When C on N's site next to Ca on Al's site in wurtzite AlN (P63mc) (charge +1, spin 1/2, about Cs symmetry, nucleus: Al with 4 N at 1.85 to 1.91 Å, 1.91 Å from the atom with the most spin, mean of 2 alike) is calculated with HSE06 hybrid DFT (remark: this charge is never the stable one; the sign means little, as η is near 1), the ²⁷Al nuclear quadrupole coupling constant (NQCC) is 6.38 MHz and the EFG asymmetry parameter η is 0.90.